Relaxed structures from a DFT study of Mn on Ga's site at the Ga core of the perfect 60° dislocation in GaAs (F-43m)

They can include metastable forms and reference structures, such as a clean host or a free molecule. Learned potentials proposed many of the starting structures, and made any amorphous part.

The defect in the dipole's cell (As288Ga287Mn, charge -2, net moment 4 μB), relaxed in r2SCAN:
576
Lattice="18.9511 -19.7375 -0.8986 22.6495 19.7375 0.508 0 0 16.0337" pbc="T T T"
As 24.816 -0.434 -0.238
As 23.001 -3.707 -0.001
Ga 18.334 -2.883 -0.004
Ga 25.311 -2.883 0.031
Ga 23.181 -6.169 0.141
As 16.098 -3.756 0.084
As 20.644 -16.86 0.208
Ga 23.024 -16.024 0.205
As 23.191 -13.557 0.234
As 25.612 -10.269 0.23
Ga 20.926 -9.453 0.221
As 20.873 -6.994 0.16
As 27.968 -6.9 0.214
Ga 16.267 -6.197 0.222
As 30.381 -3.431 0.192
Ga 16.115 -16.043 0.267
As 16.273 -13.587 0.326
Ga 25.556 -12.758 0.251
Ga 18.576 -12.744 0.264
As 18.622 -10.289 0.265
Ga 27.959 -9.415 0.273
Ga 30.322 -5.952 0.266
Ga 14.068 -9.484 0.386
As 14.011 -7.062 0.389
Ga 11.644 -3.02 0.416
As 11.137 -0.646 0.386
As 11.785 -10.294 0.512
Ga 32.863 -2.77 0.466
Ga 9.474 -6.372 0.622
As 7.162 -7.051 0.728
As 9.471 -3.989 0.745
As 40.428 -0.437 0.661
As 33.495 -0.338 0.724
Ga 35.896 0.429 0.684
As 36.457 2.856 0.835
Ga 5.17 -2.855 0.878
Ga 1.195 0.441 1.047
Ga 32.137 3.961 1.012
Ga 34.442 7.036 0.962
As 5.709 -0.44 1.073
Ga 8.134 0.332 1.068
As 8.822 2.744 1.137
As 32.13 6.353 1.064
As 29.9 3.121 1.155
Ga 29.814 10.278 1.167
Ga 11.359 3.454 1.27
As 11.317 6.005 1.252
Ga 13.654 6.927 1.332
Ga 27.559 7.079 1.251
As 13.66 9.445 1.279
As 27.52 9.499 1.264
Ga 25.331 13.591 1.344
Ga 25.441 3.748 1.414
As 18.407 6.148 1.411
As 25.309 6.194 1.357
Ga 20.712 6.98 1.407
As 20.671 9.441 1.38
Ga 16.004 10.272 1.352
Ga 22.973 10.281 1.355
As 23.029 12.738 1.383
As 16.068 12.757 1.357
Ga 18.425 13.556 1.398
As 25.504 16.042 1.422
As 14.444 -0.545 1.547
As 16.255 2.831 1.467
As 23.208 2.858 1.505
Ga 18.558 3.682 1.495
As 18.627 16.019 1.458
Ga 20.995 16.862 1.467
As 21.36 -0.443 1.747
As 28.209 -0.34 1.736
Ga 16.675 0.383 1.669
Ga 23.621 0.414 1.726
As 19.515 -3.719 2.022
As 26.589 -3.625 2.049
Ga 21.793 -2.886 1.981
Ga 30.219 0.882 2.036
Ga 14.932 -2.931 2.072
Ga 19.531 -16.026 2.22
Ga 22.037 -12.735 2.239
As 22.091 -10.272 2.227
Ga 24.421 -9.45 2.223
As 17.419 -7.017 2.226
As 24.388 -6.982 2.159
Ga 19.698 -6.173 2.157
Ga 26.702 -6.087 2.179
Mn 28.99 -2.743 2.186
As 17.197 -16.888 2.257
As 19.707 -13.568 2.261
Ga 15.175 -12.739 2.345
As 29.123 -10.309 2.293
Ga 17.48 -9.464 2.275
As 31.481 -6.88 2.313
As 15.196 -10.302 2.374
Ga 12.87 -6.268 2.412
As 12.749 -3.855 2.399
Ga 10.638 -9.526 2.54
Ga 33.856 -6.115 2.456
As 34.014 -3.636 2.503
As 10.614 -7.127 2.599
Ga 36.44 -2.871 2.566
As 36.97 -0.439 2.676
Ga 39.345 0.414 2.673
Ga 6.074 -6.207 2.756
Ga 8.461 -3.095 2.792
Ga 32.526 0.696 2.766
As 6.159 -3.776 2.856
Ga 35.449 3.77 2.86
As 35.534 6.197 2.943
As 2.271 -0.414 3.045
As 33.16 3.057 2.981
As 9.049 -0.728 3.095
Ga 4.648 0.438 3.075
As 5.204 2.865 3.105
Ga 7.652 3.624 3.137
Ga 30.993 7.11 3.092
As 30.964 9.514 3.149
Ga 28.759 3.904 3.177
As 7.762 6.115 3.16
As 28.714 6.314 3.237
Ga 10.142 6.901 3.235
As 12.671 2.705 3.312
Ga 12.493 10.336 3.261
Ga 26.393 10.308 3.285
As 26.426 12.744 3.332
Ga 13.145 0.236 3.43
As 26.585 2.932 3.428
Ga 14.99 3.635 3.428
As 14.88 6.12 3.359
As 21.882 6.158 3.416
Ga 17.208 6.964 3.402
Ga 24.16 7.008 3.366
As 17.182 9.44 3.365
As 24.112 9.458 3.352
Ga 19.509 10.263 3.384
As 19.574 12.728 3.4
Ga 21.9 13.565 3.397
Ga 24.432 16.891 3.441
As 19.767 2.854 3.524
Ga 22.042 3.7 3.495
As 22.1 16.023 3.461
As 17.897 -0.448 3.72
Ga 20.159 0.406 3.712
Ga 27.036 0.513 3.697
As 24.816 -0.435 3.773
As 22.997 -3.708 4.024
Ga 18.335 -2.883 4.006
Ga 25.308 -2.886 3.99
Ga 23.181 -6.17 4.144
As 16.098 -3.757 4.094
As 20.645 -16.86 4.216
Ga 23.024 -16.024 4.213
As 23.191 -13.557 4.242
As 25.613 -10.269 4.236
Ga 20.926 -9.454 4.229
As 20.872 -6.994 4.17
As 27.972 -6.898 4.203
Ga 16.267 -6.197 4.231
As 30.425 -3.461 4.229
Ga 16.114 -16.043 4.274
As 16.273 -13.587 4.334
Ga 25.557 -12.758 4.259
Ga 18.576 -12.745 4.272
As 18.621 -10.289 4.274
Ga 27.96 -9.413 4.275
Ga 30.336 -5.975 4.311
Ga 14.067 -9.486 4.394
As 14.011 -7.063 4.398
Ga 11.645 -3.02 4.425
As 11.137 -0.646 4.395
As 11.783 -10.296 4.52
Ga 32.876 -2.779 4.535
Ga 9.474 -6.372 4.63
As 7.162 -7.051 4.736
As 40.428 -0.437 4.668
As 33.498 -0.338 4.729
Ga 35.898 0.428 4.689
As 9.471 -3.989 4.754
As 36.457 2.856 4.844
Ga 5.169 -2.856 4.886
Ga 32.131 3.955 5.014
Ga 34.44 7.033 4.969
As 5.709 -0.44 5.081
Ga 8.134 0.332 5.076
Ga 1.195 0.442 5.054
As 8.821 2.744 5.145
As 32.128 6.348 5.071
As 29.893 3.11 5.167
Ga 29.814 10.278 5.176
Ga 11.359 3.454 5.278
As 11.317 6.005 5.259
Ga 13.654 6.927 5.339
Ga 27.56 7.077 5.258
As 13.66 9.445 5.286
As 27.521 9.497 5.272
Ga 25.443 3.748 5.427
As 18.406 6.148 5.42
As 25.31 6.194 5.369
Ga 20.712 6.98 5.416
As 20.67 9.442 5.388
Ga 16.004 10.272 5.361
Ga 22.973 10.282 5.364
As 23.029 12.738 5.391
As 16.068 12.757 5.364
Ga 18.425 13.556 5.407
Ga 25.331 13.591 5.352
As 25.504 16.042 5.429
As 16.254 2.832 5.475
As 23.209 2.859 5.515
Ga 18.557 3.682 5.503
As 18.625 16.02 5.463
Ga 20.993 16.863 5.474
As 14.444 -0.545 5.556
Ga 16.675 0.383 5.678
Ga 23.621 0.415 5.733
As 21.361 -0.442 5.758
As 28.272 -0.375 5.755
As 19.513 -3.719 6.035
As 26.62 -3.652 6.049
Ga 21.788 -2.884 5.995
Ga 30.267 0.881 6.043
Ga 14.931 -2.931 6.081
Ga 28.996 -2.791 6.119
Ga 19.533 -16.025 6.228
Ga 22.039 -12.733 6.247
As 22.095 -10.268 6.234
Ga 24.427 -9.447 6.229
As 17.419 -7.017 6.235
As 24.395 -6.974 6.164
Ga 19.698 -6.173 6.166
Ga 26.727 -6.127 6.184
As 17.198 -16.886 6.264
As 19.709 -13.566 6.269
As 29.121 -10.313 6.299
Ga 17.481 -9.463 6.283
As 31.492 -6.907 6.335
Ga 15.176 -12.736 6.353
As 15.197 -10.3 6.383
Ga 12.87 -6.268 6.42
As 12.749 -3.855 6.408
Ga 10.638 -9.527 6.548
Ga 33.865 -6.128 6.471
As 34.047 -3.648 6.53
As 10.613 -7.127 6.607
Ga 36.463 -2.871 6.584
As 36.975 -0.437 6.682
Ga 39.349 0.416 6.68
Ga 6.074 -6.208 6.764
Ga 8.461 -3.095 6.8
Ga 32.563 0.709 6.774
As 6.159 -3.776 6.864
Ga 35.453 3.775 6.868
As 33.163 3.071 6.989
As 35.536 6.201 6.952
As 9.048 -0.728 7.103
As 2.271 -0.414 7.053
Ga 4.648 0.437 7.083
As 5.204 2.864 7.113
Ga 7.652 3.623 7.145
Ga 30.993 7.108 7.1
Ga 28.761 3.901 7.188
As 7.761 6.114 7.169
As 28.713 6.312 7.246
Ga 10.141 6.898 7.242
As 30.964 9.512 7.157
As 12.67 2.705 7.32
Ga 12.496 10.315 7.278
Ga 26.393 10.308 7.292
As 26.426 12.744 7.339
Ga 13.145 0.235 7.438
As 26.598 2.905 7.428
Ga 14.99 3.635 7.436
As 14.88 6.119 7.367
As 21.883 6.157 7.424
Ga 17.207 6.963 7.41
Ga 24.16 7.008 7.376
As 17.182 9.439 7.373
As 24.112 9.458 7.361
Ga 19.51 10.262 7.392
As 19.575 12.727 7.408
Ga 21.901 13.566 7.405
Ga 24.432 16.891 7.449
As 19.766 2.854 7.532
Ga 22.041 3.699 7.504
As 22.099 16.023 7.468
As 17.898 -0.448 7.729
Ga 20.16 0.407 7.721
Ga 27.056 0.479 7.717
As 24.824 -0.436 7.78
As 23.023 -3.708 8.022
Ga 18.333 -2.883 8.017
Ga 25.338 -2.875 8.013
As 16.097 -3.757 8.104
As 20.644 -16.86 8.224
Ga 23.023 -16.025 8.221
As 25.609 -10.273 8.244
Ga 20.929 -9.452 8.236
As 20.877 -6.992 8.177
As 27.963 -6.918 8.22
Ga 16.267 -6.197 8.24
Ga 23.187 -6.171 8.153
As 30.35 -3.442 8.218
Ga 16.118 -16.04 8.282
As 16.275 -13.584 8.342
As 23.19 -13.558 8.25
Ga 25.555 -12.762 8.267
Ga 18.578 -12.742 8.281
As 18.624 -10.286 8.282
Ga 27.958 -9.433 8.286
Ga 30.31 -5.992 8.3
Ga 14.067 -9.485 8.403
As 14.011 -7.062 8.407
Ga 11.643 -3.02 8.432
As 11.137 -0.646 8.403
As 11.783 -10.295 8.529
Ga 32.882 -2.749 8.516
Ga 9.474 -6.372 8.639
As 7.161 -7.052 8.744
As 40.429 -0.436 8.677
As 33.511 -0.324 8.741
Ga 35.914 0.434 8.698
As 9.469 -3.99 8.762
Ga 5.17 -2.856 8.894
As 36.461 2.861 8.852
Ga 32.131 3.958 9.026
Ga 34.44 7.034 8.978
As 5.708 -0.44 9.089
Ga 8.133 0.332 9.085
Ga 1.196 0.442 9.063
As 32.128 6.35 9.081
As 8.821 2.743 9.154
As 29.893 3.112 9.18
Ga 29.813 10.277 9.184
Ga 11.358 3.453 9.286
As 11.316 6.003 9.268
Ga 27.559 7.076 9.267
As 13.663 9.436 9.301
As 27.52 9.496 9.28
Ga 25.451 3.731 9.429
As 18.406 6.147 9.427
As 25.313 6.182 9.372
Ga 13.655 6.92 9.351
Ga 20.712 6.979 9.423
As 20.671 9.44 9.396
Ga 16.007 10.266 9.371
Ga 22.973 10.283 9.371
As 23.03 12.739 9.399
As 16.074 12.751 9.378
Ga 18.43 13.553 9.418
Ga 25.332 13.591 9.36
As 25.505 16.042 9.437
As 16.253 2.831 9.483
As 23.212 2.855 9.521
Ga 18.556 3.682 9.511
As 18.636 16.017 9.479
Ga 21.001 16.863 9.486
As 14.443 -0.545 9.563
Ga 16.674 0.383 9.685
Ga 23.626 0.412 9.746
As 21.366 -0.444 9.764
As 28.273 -0.365 9.787
As 19.524 -3.717 10.039
Ga 21.805 -2.885 10
Ga 30.275 0.883 10.046
As 26.611 -3.656 10.075
Ga 14.928 -2.931 10.089
Ga 28.964 -2.774 10.145
Ga 19.534 -16.024 10.237
As 22.095 -10.268 10.243
Ga 24.427 -9.45 10.24
As 17.421 -7.015 10.243
As 24.393 -6.976 10.176
Ga 19.701 -6.172 10.174
Ga 26.725 -6.133 10.202
As 17.199 -16.885 10.273
As 19.71 -13.565 10.277
Ga 22.04 -12.733 10.256
As 29.121 -10.316 10.311
Ga 17.483 -9.462 10.291
As 31.483 -6.892 10.334
Ga 15.178 -12.735 10.361
As 15.199 -10.299 10.391
Ga 12.869 -6.268 10.429
As 12.746 -3.855 10.416
Ga 33.861 -6.125 10.475
As 34.028 -3.644 10.525
Ga 10.637 -9.526 10.557
As 10.613 -7.127 10.615
Ga 36.458 -2.868 10.586
As 36.978 -0.436 10.693
Ga 39.352 0.417 10.691
Ga 6.074 -6.208 10.773
Ga 8.46 -3.095 10.809
Ga 32.566 0.713 10.786
As 6.159 -3.776 10.873
Ga 35.456 3.777 10.877
As 33.166 3.074 10.999
As 35.537 6.203 10.96
As 9.048 -0.728 11.112
As 2.271 -0.413 11.061
Ga 4.648 0.437 11.092
As 5.203 2.864 11.122
Ga 30.992 7.11 11.109
Ga 7.651 3.622 11.154
Ga 28.759 3.904 11.199
As 7.761 6.113 11.178
As 30.963 9.513 11.165
As 12.669 2.705 11.329
As 28.712 6.314 11.255
Ga 10.141 6.895 11.253
Ga 12.493 10.32 11.282
Ga 26.392 10.308 11.3
As 26.425 12.744 11.347
Ga 13.144 0.235 11.446
As 26.597 2.905 11.44
Ga 14.99 3.632 11.445
As 14.881 6.115 11.377
As 21.883 6.155 11.431
Ga 17.209 6.96 11.419
Ga 24.161 7.006 11.378
As 17.185 9.436 11.383
As 24.112 9.456 11.366
Ga 19.512 10.26 11.401
As 19.579 12.724 11.418
Ga 21.904 13.565 11.414
As 19.766 2.853 11.539
Ga 22.042 3.697 11.51
As 22.107 16.022 11.477
Ga 24.436 16.891 11.458
As 17.897 -0.449 11.735
Ga 20.159 0.405 11.728
Ga 27.053 0.482 11.75
As 24.822 -0.436 11.795
As 23.022 -3.708 12.036
Ga 18.334 -2.883 12.019
Ga 25.337 -2.874 12.046
As 16.097 -3.757 12.108
As 20.644 -16.86 12.233
Ga 23.023 -16.024 12.231
Ga 20.929 -9.452 12.246
As 20.877 -6.992 12.186
As 27.962 -6.917 12.234
Ga 16.267 -6.197 12.247
Ga 23.187 -6.17 12.166
As 30.345 -3.436 12.209
Ga 16.119 -16.04 12.292
As 23.19 -13.558 12.259
Ga 25.555 -12.762 12.277
Ga 18.578 -12.742 12.289
As 18.624 -10.286 12.29
As 25.609 -10.272 12.255
Ga 27.958 -9.432 12.298
Ga 30.309 -5.988 12.308
As 16.275 -13.584 12.351
Ga 14.067 -9.485 12.411
As 14.011 -7.062 12.414
Ga 11.643 -3.02 12.441
As 11.136 -0.646 12.411
As 11.784 -10.295 12.537
Ga 32.883 -2.748 12.522
Ga 9.474 -6.372 12.647
As 40.43 -0.436 12.687
Ga 35.913 0.434 12.708
As 7.161 -7.051 12.753
As 9.469 -3.989 12.771
As 33.509 -0.323 12.751
Ga 5.17 -2.856 12.903
As 36.461 2.861 12.861
Ga 32.132 3.96 13.037
Ga 34.441 7.035 12.987
As 5.708 -0.44 13.098
Ga 8.133 0.332 13.093
Ga 1.196 0.442 13.072
As 32.128 6.352 13.089
As 8.82 2.743 13.162
As 29.893 3.118 13.188
Ga 29.813 10.278 13.193
Ga 11.358 3.452 13.296
As 11.316 6.003 13.278
Ga 27.558 7.079 13.274
As 13.663 9.438 13.304
As 27.52 9.499 13.288
Ga 25.442 3.745 13.432
As 18.407 6.147 13.437
As 25.309 6.191 13.378
Ga 13.654 6.921 13.357
Ga 20.713 6.978 13.431
As 20.672 9.44 13.405
Ga 16.006 10.267 13.377
Ga 22.974 10.281 13.379
As 23.03 12.738 13.408
As 16.073 12.752 13.38
Ga 18.43 13.554 13.423
Ga 25.332 13.591 13.369
As 25.505 16.042 13.447
As 16.254 2.831 13.492
As 23.208 2.856 13.528
Ga 18.557 3.681 13.52
As 18.638 16.017 13.479
Ga 21.003 16.863 13.49
As 14.444 -0.545 13.572
Ga 16.674 0.383 13.693
As 21.358 -0.443 13.771
As 28.264 -0.365 13.811
Ga 23.619 0.412 13.759
As 19.513 -3.719 14.044
Ga 21.789 -2.886 14.005
As 26.619 -3.646 14.098
Ga 14.931 -2.931 14.096
Ga 30.264 0.887 14.053
Ga 19.533 -16.024 14.246
As 24.395 -6.973 14.187
Ga 19.698 -6.174 14.182
Ga 26.726 -6.123 14.218
Ga 28.993 -2.779 14.175
As 17.199 -16.886 14.282
As 19.709 -13.565 14.286
Ga 22.04 -12.733 14.265
As 22.095 -10.268 14.252
As 29.121 -10.313 14.322
Ga 17.481 -9.463 14.3
Ga 24.427 -9.447 14.25
As 17.419 -7.017 14.251
As 31.487 -6.897 14.337
Ga 15.177 -12.736 14.37
As 15.197 -10.3 14.399
Ga 12.87 -6.268 14.437
As 12.749 -3.855 14.424
Ga 33.862 -6.124 14.477
As 34.047 -3.645 14.52
Ga 10.638 -9.525 14.565
As 10.613 -7.126 14.624
Ga 36.464 -2.871 14.586
As 36.974 -0.437 14.704
Ga 39.348 0.416 14.7
Ga 6.074 -6.207 14.782
Ga 8.461 -3.095 14.818
Ga 32.556 0.711 14.797
As 6.159 -3.776 14.882
Ga 35.455 3.776 14.886
As 33.166 3.072 15.007
As 35.537 6.202 14.969
As 9.049 -0.728 15.12
As 2.271 -0.414 15.07
Ga 4.648 0.437 15.101
As 5.204 2.864 15.13
Ga 30.993 7.111 15.118
Ga 7.652 3.622 15.162
Ga 28.758 3.911 15.208
As 7.761 6.114 15.186
As 30.964 9.514 15.174
As 12.67 2.705 15.337
As 28.711 6.32 15.262
Ga 10.141 6.898 15.262
Ga 12.494 10.322 15.285
Ga 26.393 10.308 15.309
As 26.586 2.933 15.441
As 14.881 6.119 15.385
As 21.882 6.157 15.44
Ga 17.208 6.963 15.427
Ga 24.16 7.008 15.388
As 17.183 9.439 15.391
As 24.112 9.457 15.376
Ga 19.51 10.261 15.409
As 19.576 12.726 15.426
As 26.426 12.744 15.357
Ga 21.902 13.565 15.422
Ga 13.145 0.235 15.455
As 19.766 2.854 15.548
Ga 14.99 3.634 15.454
Ga 22.042 3.699 15.519
As 22.101 16.023 15.487
Ga 24.432 16.891 15.467
As 17.896 -0.448 15.745
Ga 20.159 0.405 15.737
Ga 27.033 0.526 15.759
